Calculated properties

According to r2SCAN, K4BeP2 in R-3m has a net magnetic moment μ of 0.00 μ_B/atom.

According to PBE, Na3SbTe4 in P-43m, cubic has a net magnetic moment μ of 0.00 μ_B/atom.

According to PBE, Tl3NbSe4 in I-43m has a net magnetic moment μ of 0.00 μ_B/atom.

According to PBE, Be5W2N6 in P3m1, trigonal has a net magnetic moment μ of 0.00 μ_B/atom.

At the r2SCAN level, LiSi2B in P42/mnm, tetragonal shows a net magnetic moment μ of 0.00 μ_B/atom.

According to PBE, LaMgIrSi2 in P4/nmm, tetragonal has a net magnetic moment μ of 0.00 μ_B/atom.

According to PBE, RbWF6 in R-3m, rhombohedral has a net magnetic moment μ of 0.12 μ_B/atom.

At the r2SCAN level, LiCoPdF6 in Cmmm, orthorhombic (remark: the magnetic order is undecided) shows a net magnetic moment μ of 0.22 μ_B/atom.

According to r2SCAN, Ta4Co5As5 in I-4 has a net magnetic moment μ of 0.00 μ_B/atom.

At the PBE level, CaMgAu in Pnma, orthorhombic shows a net magnetic moment μ of 0.00 μ_B/atom.

According to r2SCAN+rVV10, Co2PoI5 in P1, triclinic has a net magnetic moment μ of 0.00 μ_B/atom.

According to r2SCAN+rVV10, CsRbSe in Pnma, orthorhombic has a net magnetic moment μ of 0.00 μ_B/atom.